## amorphous InGaZnO4 of low density (4.75 g/cm³), O atom (bonded to 1 Ga and 2 Zn; 2.93 Å from the defect) at an O vacancy (charge +2; the missing O was bonded to 2 In and 1 Ga; nearest metals In at 2.1 Å, In at 2.3 Å, Ga at 2.7 Å, Ga at 3.3 Å and Ga at 3.9 Å)
DFT-r2SCAN results
remark: such values missed their lab check; a learned potential made the glass
¹⁷O QCC (C_Q): 4.32 MHz
ηQ: 0.62

## α-quartz SiO2 (P3221), P on Si's site next to a vacancy of O, net spin 0 μB at charge +3 and 1 μB at charge +2, in a metastable form at charge +3
HISS results
remark: the pair isn't bound at some charges; an unsure charge correction; the carrier changes its orbital on the way; such barriers missed their lab check, and real ones can be far lower
Marcus barrier for electron capture in charge state +3: 1.99 eV
classical thermal barrier for hole capture from the 1D configuration-coordinate model, starting charge state +2: 0.37 eV
hole capture barrier from Marcus theory (initial charge state +2): 0.36 eV

## Cu atom at the [1-100]-axis symmetric tilt grain boundary on the (11-24) plane of hcp Ru, on the Ru site under the strongest compression, 1 solute/0.65 nm²
DFT-r2SCAN results
remark: this method missed its lab check
E_seg vs. substitutional solute in bulk Ru (E_seg < 0: segregation favored): -0.24 eV

## the gas-phase ligand exchange TaBr5 + SiH2Cl2 → TaHBr4 + SiHBrCl2
r2SCAN-D4//ωB97X-D3(BJ) results
remark: not checked against measurements
activation enthalpy at 298 K relative to the separated reactants on the singlet surface: 63.9 kJ/mol

## Pt4La3 (R-3), r2SCAN-optimized geometry
DFT-HSE06 results
mean Fermi velocity vF: 4.33 ×10⁵ m/s

## N(CH3)2 on Si-terminated Mo5Si3(110)
rev-vdW-DF2 results
remark: this method missed its lab check
ΔEf (vs. CH4(g), NH3(g), H2(g)): 0.56 eV

## CH3NHCH2 on Mo(110)
rev-vdW-DF2 results
nearest-neighbour C_ads–Mo_surf distance: 2.28 angstrom
nearest-neighbour N_ads–Mo_surf distance: 2.23 angstrom
maximum C-H bond length within the adsorbate: 1.13 angstrom
maximum C-N bond length within the adsorbate: 1.49 angstrom
N–H bond distance in the adsorbate: 1.03 angstrom

## (10-10) surface of AlN with one OH group bound to each outermost aluminum atom and one hydrogen atom to each outermost nitrogen atom, C atom (in C3H9Si; bonded to 3 H and Si; one of 3 alike) of the adsorbed product of the step O-H* + SiMe3(NMe2) → O-SiMe3* + HNMe2, θ = 1.08 nm⁻²
r2SCAN on r2SCAN+rVV10 geometries results
remark: the surface is metastable, as it has a lower form; the product may have lower forms
Bader atomic charge q(C) in the electronic ground state: -0.75 e
Q_Bader of C (final state, incl. core-hole charge): -1.41 e
increase in the adsorbate's Bader electron population with the core hole (an overestimate of the charge transfer): 0.08
highest minus lowest initial-state C 1s core-level shift (CLS) among like atoms: 0.28 eV

## a shorted capacitor of wurtzite Al0.67Sc0.33N (0001) between Al-ended RhAl(001) electrodes, 8 cation planes thick, ordered alloy with zigzag chains of the rarer cation, CsCl-type RhAl strained to fit the film, abrupt single-domain model, planes counted from the interface that the polarization points away from
r2SCAN+rVV10 results
remark: not checked against measurements; the electrode is strained by up to 5.3%
DOS at the Fermi level in cation layer 1: 0.048 per eV per cation
DOS at the Fermi level in cation layer 2: 0.0030 per eV per cation
DOS at the Fermi level in cation layer 3: 0.00085 per eV per cation
DOS at the Fermi level in cation layer 4: 0.00012 per eV per cation
DOS at the Fermi level in cation layer 5: 0.00012 per eV per cation
DOS at the Fermi level in cation layer 6: 0.00054 per eV per cation

## a-Si2N2O, one He atom, transition state for passage through the bottleneck of one cell (ring of 5 Si, 3 N and 2 O), centred 1.58 Å from the nearest atom of the undeformed glass, tightest contact He to O at 1.99 Å
r2SCAN+rVV10 results
remark: a learned potential made the glass
harmonic vibrational frequency of the guest's highest mode with the glass atoms frozen: 860 cm⁻¹
rigid-host harmonic frequency ω of guest mode 2 (in descending order of frequency): 520 cm⁻¹

## H-terminated Si(110) (one H per top Si atom) with 1.6 H per nm² additionally adsorbed, A = 1.25 nm² per surface cell
r2SCAN+rVV10 results
remark: a rebuilt layer, which a real surface needn't reach; from a provisional projection
mean H-Si ICOHP for added H bonded to 1 Si: -6.12 eV
average covalent bond order ICOBI between H and Si for newly added H bonded to 1 Si: 0.92

## gas-phase dissociation ZrMeF2 → ZrF2 + CH3
CCSD(T)//ωB97X-D3(BJ) results
remark: not checked against measurements; a ground state's spin is unsure
ΔE_diss(0 K): 3.22 eV

## polar orthorhombic (Pca21) ZrO2 with Sr on 3.12% of the cation sites and compensating vacancies on 1.56% of the O sites, (001) film at +1% biaxial strain, one quasi-random Zr31SrO63 cell, uniform polarization reversal with oxygen crossing the cation planes, through Pbcm
r2SCAN+rVV10 results
transition-state volume per cation: 33.70 Å^3
theoretical band gap (at the transition state): 3.57 eV

## the gas-phase ion-pair formation e⁻ + TiCl(OEt) → Ti(OEt)⁺ + Cl⁻ + e⁻
ωB97M-V//ωB97X-D3(BJ) results
remark: not checked against measurements
0 K thermochemical threshold energy: 7.68 eV

## tetragonal (P42/nmc) Hf0.5Zr0.5O2 with C on 6.25% of the cation sites, stress-free, one quasi-random Hf15Zr15C2O64 cell
HSE06 on r2SCAN+rVV10 geometries results
remark: not checked against measurements; the tetragonal cell is distorted, and is tetragonal only on average
theoretical band gap (counting any defect levels): 5.63 eV

## reaction of H3O⁺(aq) with the SiO2 model cluster Si(OSiH3)2Cl-OSiH3 that hydrolyzes the Si–O bond, 1 M etchant, 3 more waters treated explicitly, associative channel
ωB97M-V/SMD//B3LYP-D4 results
remark: this method missed its lab check; a lower path may exist; probably too high, as the hydronium must stay beside the bond
Gibbs free energy barrier at 25 °C (largest rise from the reactants or any preceding minimum): 115.9 kJ/mol
log10 of the per-bond transition state theory rate in s⁻¹ at 25 °C in 1 M etchant: -7.5
dilute-limit log k at 25 °C (k = second-order Eyring rate constant per bond in M⁻¹ s⁻¹): -7.5